Crystal  System  Theory  Remark  Energy of the transition state relative to the gas-phase reactant [eV]
reaction Ru(cymene)(tmm)* → Ru(cyclo[C(C(CH3)2)CHCHC(CH3)CHCH])(tmm)* + H* on Ru(0001) precovered with 5.0 H per nm²  1.59 nm² cell, cymene: p-cymene, tmm: trimethylenemethane  optB88-vdW//rev-vdW-DF2  the same calculation in rev-vdW-DF2 missed its lab check on clean surfaces' barriers; the search may have missed a lower arrangement of the layer; any barrier to entering the layer is left out  -1.32